Computed values

Q: What does HSE12s give for a nanosheet of Mo2WS5Te [Cm, #8] (3 layers) (remark: doubtful)?
A: The electron affinity χ is 3.66 eV.

Task: estimate the r2SCAN result for an AlGa2PAs2(010) slab [Imm2, #44] (11.9 Å film).
Answer: electron affinity χ 4.17 eV

Q: What does rVV10 give for a nanosheet of NiS2 [P2_1/c, #14] (4 layers)?
A: The electron affinity χ is 4.85 eV.

Q: What does HISS give for a (100) film of InP (about 14 Å thick, with N for the outermost P)?
A: The electron affinity χ is 4.32 eV.

Q: What does r2SCAN+rVV10 give for a sheet of TiHf2S6 [P-31m] (2 layers)?
A: The electron affinity χ is 5.53 eV.

Q: What does HISS give for a nanosheet of VZr2Se6 [R-3, #148] (2 layers) (remark: doubtful)?
A: The electron affinity χ is 5.72 eV.

Task: estimate the PBEsol result for a nanosheet of CuSO4.
Answer: electron affinity χ 6.71 eV

Task: estimate the HSE06 result for the (110) surface of In3As2Sb [Cmc21] (4.3 Å film).
Answer: electron affinity χ 3.23 eV